Computed values

crystal & space group & functional & result \\
\hline
C$_{13}$H$_{14}$ClN$_3$O$_2$ & P2$_1$ & r2SCAN+rVV10 & nitrogen 2p occupation number per atom 3.0; band center ε_2p − E$_{VBM}$ of occupied N states -5.57 eV; chlorine 3p occupation number per atom 5.1; band center ε_3p − E$_{VBM}$ of occupied Cl states -3.14 eV \\
Pa$_2$NHSe$_2$ & Ibam & r2SCAN & net magnetization 0.3 Bohr magnetons per atom \\
potassium silver bromide (KAg$_3$Br$_6$) & Cmmm & r2SCAN+rVV10 & optical dielectric constant (real part, 633 nm) 1.1; imaginary dielectric function ε$_2$(633 nm) 2.3 \\
YAlTeO6 & P-31c & r2SCAN & zz component of the Y electric-field-gradient tensor in its principal axis system -4.33 ×10²¹ V/m²; quadrupole asymmetry parameter for yttrium 0.00; zz component of the Al electric-field-gradient tensor in its principal axis system 0.43 ×10²¹ V/m²; quadrupole asymmetry parameter for aluminum 0.00; magnitude of the Al quadrupole coupling constant 1.54 MHz; highest pure quadrupole resonance frequency of aluminum 0.463 MHz \\
V-Cr-Mn-Al compound VCrMnAl & F$\bar{4}$3m & r2SCAN & ε″ (interband, 3 eV) 18; ε″ (interband, 5 eV) 8.4 \\
Pm$_6$ZnSi$_2$S$_{14}$ & P3 & r2SCAN & electron eff. mass (ab plane) 1.1 m_e; c-axis electron effective mass 0.60 m_e \\
C$_{10}$H$_6$B$_2$N$_4$F$_4$ & C2/m & r2SCAN+rVV10 shifted to the HSE06 gap & long-wavelength refractive index 1.73; high-frequency dielectric constant 3.00; RI at 589 nm 1.77; long-wavelength refractive-index anisotropy 0.546; birefringence Δn at 589 nm 0.603; Abbe's number 26 \\
C$_{10}$H$_{12}$F$_6$O$_6$ & P2$_1$/c & r2SCAN+rVV10 & formation energy -0.9 eV/atom \\
C6H7BrClN & P-1 & r2SCAN+rVV10 & energy above the ground-state hull 166 meV/atom; cohesive energy 4.57 eV/atom; density 1.91 g/cm3 \\
Ca-Pt-Ga compound CaPtGa$_3$ & I4mm & r2SCAN & ε″ (interband, 0.5 eV) 32; ε″ (interband, 0.75 eV) 28; ε″ (interband, 1 eV) 30; ε″ (interband, 1.25 eV) 33; ε″ (interband, 1.5 eV) 34; ε″ (interband, 2 eV) 18 \\
Li$_4$MgSeO$_6$ & C2 & r2SCAN & zz component of the Mg electric-field-gradient tensor in its principal axis system 0.92 ×10²¹ V/m²; quadrupole asymmetry parameter for magnesium 0.42; magnitude of the Mg quadrupole coupling constant 4.44 MHz; highest pure quadrupole resonance frequency of magnesium 1.29 MHz; zz component of the Se electric-field-gradient tensor in its principal axis system -0.89 ×10²¹ V/m²; quadrupole asymmetry parameter for selenium 0.13 \\
NaBiSe2 & R-3m & r2SCAN+rVV10 & average volume per atom 26 Å³ per atom \\
strontium triarsenide & C2/m & HSE06 & theoretical direct band gap 0.60 eV; theoretical electronic band gap E$_g$ with SOC included 0.39 eV; theoretical lowest direct energy gap with spin–orbit effects 0.59 eV \\
Sc8CO3S3 & R-3m & r2SCAN & width of the hyperbolic region 0.00 eV; interband ε$_2$ averaged over 800–2500 nm 29 \\
NaZn$_3$(H$_2$AsO$_4$)(AsO$_4$)$_2$ & C2/c & HSE06 & theoretical direct band gap 4.81 eV; theoretical electronic band gap E$_g$ with SOC included 4.61 eV \\
Ba-In-Al compound Ba$_2$InAl & Imm2 & r2SCAN & compression modulus 28 GPa \\